r2SCAN+rVV10 gives the reaction Si-O + HF → Si-F + H-O of one molecule with one Si-O bond in B/P co-doped amorphous silica (3 B and 2 P per 14 Si, Si₂₈B₆P₄O₇₅ supercell) (product state for one 1.6 Å Si–O bond chosen for a low-energy transition state, attacked Si bonded to 4 O, leaving O bonded to 2 Si with a bond angle of 138°) (remark: the glass is a bond-switching model) a Bader charge of the attacked Si of 3.26 e, a Bader charge of the leaving O of -1.49 e, a Bader charge of the molecule's F of -0.85 e and a Bader charge of the transferred H of 0.69 e.

transition-state theory on r2SCAN+rVV10 gives the reaction RuO3(OH)* + H2 → RuHO3* + H2O on hydroxylated monoclinic ZrO2(-111), with 4.5 bridging OH per nm², carrying the product of O-H* + RuO4 → O-RuO3(OH)* (in-plane cell area 1.33 nm², pressure of the gas 10 Pa) (remark: not checked against measurements; with estimated vibrations) a log10 of the prefactor of the reaction from the adsorbed state in s⁻¹ (250 °C) of 11.3 and a log10 of the rate constant of the reaction from the adsorbed state in s⁻¹ (250 °C) of 0.0.

HSE06-D3(BJ)//r2SCAN+rVV10 gives the reaction Ga(hfac)2* + F* + Hhfac(g) → Ga(hfac)3* + HF(g) at a top Ga atom (originally bonded to 3 F and 2 O) on fluorinated β-Ga₂O₃(010) with 11.6 F/nm² (periodic surface cell, 1.37 nm² in area) (remark: not checked against measurements; a state may be metastable; crowded by its periodic images; the surface is metastable, as it has a lower form) a reaction energy of the ligand's uptake of 0.89 eV.

ωB97M-V//r2SCAN+rVV10 gives the reaction O-H* + SiH2(NEt2)2 → O-SiH2(NEt2)* + HNEt2 (first ligand exchange) on hydroxylated monoclinic HfO2(-111), with 2.3 terminal OH and 2.3 bridging OH per nm² (1.31 nm² cell) (remark: not checked against measurements; the by-product is still bonded; the reference surface relaxed to a lower form) a reaction energy (from the separated reactants to the adsorbed products, before desorption) of -1.28 eV and a desorption energy of the gaseous product of 1.05 eV.

r2SCAN+rVV10 gives monoclinic Hf₀.₅Zr₀.₅O₂, space group P21/c, doped with barium (6.25% of cation sites) and containing 3.12% compensating oxygen vacancies (film constrained in plane to the (001) net of the polar phase, biaxially strained by -2%, own lowest-energy orientation, alloy modeled by one Hf₁₅Zr₁₅Ba₂O₆₂ SQS) an effective coordination number of Ba of 5.9, a mean bond length of Ba of 2.566 Å, an effective coordination number of Hf of 6.5, a mean bond length of Hf of 2.107 Å, an effective coordination number of Zr of 6.4 and a mean bond length of Zr of 2.119 Å.

ωB97M-V//ωB97X-D3(BJ) gives gaseous SMe (name: methanethiyl radical) a change in the cation's energy on relaxing from the neutral's geometry of -0.05 eV and a change in the anion's energy on relaxing from the neutral's geometry of -0.05 eV.

r2SCAN predicts that an H atom (of a hydroxyl; nearest O at 0.978 and 2.04 Å; its O has Ga at 2.07 Å (which has 5 O), In at 2.24 Å (6 O), In at 2.26 Å (6 O)) at interstitial H (charge +1; as a hydroxyl; nearest metals In at 2.4 Å, Ga at 2.5 Å, In at 2.6 Å, Ga at 3.0 Å and Ga at 3.4 Å) in amorphous In-Ga oxide (In:Ga = 1:5) (remark: such values missed their lab check, which had only other elements; a learned potential made the glass) has a quadrupole coupling C_Q of ²H of 0.259 MHz and a field-gradient asymmetry η of 0.04.

r2SCAN predicts that wurtzite GaN alloyed with Sr and Ge at 12.5% and 12.5% of the cation sites, respectively (unstressed single-domain crystal, disorder represented by a single Ga₃₆Sr₆Ge₆N₄₈ quasirandom cell) (remark: the same calculation in r2SCAN+rVV10 missed its lab check) has a piezoelectric constant d33 of 3.1 pm/V, a piezoelectric constant d31 of -1.5 pm/V, a piezoelectric constant d15 of -4.0 pm/V and a piezoelectric constant d33,f of a clamped film (along c) of 2.16 pm/V.

scalar-relativistic PBE0 predicts that an isolated Al⁰–Ar⁰ atom pair (lowest-energy state found, with respect to the isolated atoms) (remark: not checked against measurements) has an interaction energy (0.9 Å apart) of 106.6 eV, an interaction energy (1 Å apart) of 75.18 eV, an interaction energy (1.1 Å apart) of 52.01 eV, an interaction energy (1.2 Å apart) of 35.34 eV, an interaction energy (1.3 Å apart) of 23.85 eV and an interaction energy (1.4 Å apart) of 16.12 eV.

r2SCAN gives S-substituted GaAs (F-43m, 3.7% S occupancy on the As site, 8.1×10²⁰ cm⁻³) (neutral dopants arranged periodically, fixed undoped r2SCAN cell, without spin-orbit interaction) (remark: not checked against measurements; the sampled k-points may miss some valleys) a Fermi level above the conduction band edge (undoped host with as many electrons in jellium) of 0.776 eV.

rev-vdW-DF2 gives the reaction Al(CH3CH(CH2)CH3)Cl* → Al(CH3CH(CH2)CH3)* + Cl* on Al-terminated θ-CuAl2(001) (remark: this method missed its lab check) an activation barrier from the adsorbed reactant of 0.43 eV.

HSE06 predicts that Nᵢ in wurtzite aluminium nitride (space group P6₃mc, no. 186) (charge +1, spin 1, about Cs symmetry, nucleus: Al with 4 N at 1.84 to 1.89 Å, 1.89 Å from the atom with the most spin, mean of 2 alike) has a quadrupole coupling eQVzz/h of ²⁷Al of 13.2 MHz, a field-gradient asymmetry η of 0.18, a net spin on the atom (in its Voronoi cell) of 0.026 electrons, a net s spin on the atom (in its PAW sphere) of 0.005 electrons, a net p spin on the atom (in its PAW sphere) of 0.013 electrons and a net d spin on the atom (in its PAW sphere) of 0.010 electrons.

r2SCAN-D4//ωB97X-D3(BJ) gives the inelastic electron–ClNO₂ collision yielding the anion O⁻ and a ClNO⁺ cation made of loosely bound fragments in the gas phase (remark: not checked against measurements) a thermochemical threshold energy at 0 K of 12.62 eV.

rev-vdW-DF2//r2SCAN+rVV10 predicts that the reaction [C6H5S]* + Mo(CO)6 → [C6H5S]Mo(CO)5* + CO at a full inhibitor layer of benzenethiol (bound by PhSH + OH* → C6H5S* + H2O; 2.7 per nm²) on a-Al₂O₃ (7.2 OH/nm²) (1.11 nm² of surface per supercell) (remark: not checked against measurements; one patch of a glass that a learned potential made; the slab has a lower form) has a reaction energy (from the separated reactants to the adsorbed products) of -0.07 eV and a reaction energy (from the separated reactants to the separated products) of 0.10 eV.

r2SCAN predicts that a vacancy of O next to a vacancy of O in wurtzite ZnO (space group P63mc) (charge +2) (remark: the vacancy's electrons may be shared out unevenly) has a Bader charge of Zn (one atom 3.0 Å from the defect's centre) of 1.22 e, a Bader charge of Zn (one atom 3.4 Å from the defect's centre) of 1.08 e, a Bader charge of O (mean over 2 atoms 3.5 Å from the defect's centre) of -1.26 e, a Bader charge of Zn (one atom 3.9 Å from the defect's centre) of 1.21 e and a Bader charge of O (mean over 3 atoms 4.2 Å from the defect's centre) of -1.26 e.

r2SCAN+rVV10 gives polar orthorhombic (Pca21) ZrO2 with La on 12.5% of the cation sites and compensating vacancies on 3.12% of the O sites ((111) film at 0% biaxial strain, one quasi-random Zr28La4O62 cell, single domain, axis 1 the long one and 3 along the polarization as counted from fluorite) (remark: not checked against measurements; the polar phase is strongly distorted) a piezoelectric constant e33 of -0.44 C/m², a piezoelectric constant e31 of -0.18 C/m², a piezoelectric constant e32 of -0.67 C/m², a piezoelectric constant e15 of 0.15 C/m² and a piezoelectric constant e24 of 0.72 C/m².